Computed values

* RhNbO₄(001) surface in P2/c, No. 13, 7.7 Å film: HSE06 theoretical band-gap energy 1.64 eV
* BaPd₂Al in R3̄m, No. 166, Pb on the Al site, 1 in 8: r2SCAN+rVV10 density of states within about 0.4 eV of the Fermi energy 0.462 states/eV per atom
* MgCdSSe(010) surface in Pm, No. 6, 14.6 Å film: r2SCAN ionization energy 6.31 eV
* β-RbCrCl₃: HSE06 (remark: not the ground state) cell volume per atom 28.4 Å³/atom
* CuCr₂Te₄ in I4₁/amd, No. 141, Bi on the Cu site, 1 in 4: LDA (remark: doubtful: it includes the strain energy of another functional's geometry) substitution energy E_sub 1.23 eV
* CsCaMnCl₆ in C2, No. 5: r2SCAN total magnetic moment per atom 0.44 μ_B/atom
* hexagonal WSi2 in P6222, Gd substituting for W, 1 in 9: PBEsol+SOC (remark: doubtful) total magnetization of the cell 6.99 μB, highest spin moment of any atom 6.717 μB, maximum on-site orbital magnetic moment (absolute value) 0.004 μB
* Na₂PdH₆(111) surface in Fm3̄m, No. 225, 16.7 Å film: r2SCAN-L ionization energy 5.84 eV